First-principles data

Ba2Cu3O5 in Cmmm
functional: SevenNet-0 (machine-learned potential)
bulk modulus: 92 GPa

IGZO in R3m, Li_Ga defect, substituted fraction x = 1/7
functional: r2SCAN-L
net spin moment of the cell: 2 μB
largest spin moment on one atom: 0.211 μB